DFT results

HfSi2C3 (space group P3m1)
functional: DFT (PBEsol)
energy of formation: 0.20 eV per atom

C₃Si₃N₈ (space group #174)
functional: RPBE
remark: doubtful: it includes the strain energy of another functional's geometry
energy of formation: 0.18 eV per atom

ordered W₀.₅Mo₀.₅O₃ (space group #63), ordered, space group Cmcm, 100% unlike pairs
functional: r2SCAN meta-GGA
remark: doubtful: it includes the strain energy of another functional's geometry
energy of formation: -2.16 eV per atom

RuCoTiSi₆ (ruthenium cobalt titanium silicide) (space group #107)
functional: PET-OMat-S (machine-learned potential)
energy of formation: -0.34 eV per atom

HfSi₄C₃Ge₂ (space group #156)
functional: DFT (PBEsol)
energy of formation: -0.03 eV per atom

ordered Sc₂Se₁.₅Te₁.₅ (space group #5)
functional: DFT (PBEsol)
energy of formation: -1.31 eV per atom

AuIn2Sn2 (space group I4/mmm)
functional: PET-OMAD-S (machine-learned potential)
energy of formation: -0.05 eV per atom

SrF₂ (strontium fluoride) (space group #136)
functional: DFT (PBE)
energy of formation: -3.85 eV per atom
measured: SrF2 (Fm-3m): formation enthalpy -1215 kJ/mol (298 K)

Si₄C₃Ge (space group #8)
functional: optB88-vdW
energy of formation: 0.60 eV per atom

In₃P₂As (space group #119)
functional: WC
energy of formation: -0.21 eV per atom

ordered Li₀.₅Na₀.₅TaO₃ (space group #146)
functional: WC
remark: doubtful: it includes the strain energy of another functional's geometry
energy of formation: -2.70 eV per atom

Ca5Ga2As6 (space group Pbam)
functional: rev-vdW-DF2
remark: doubtful: it includes the strain energy of another functional's geometry
energy of formation: -0.99 eV per atom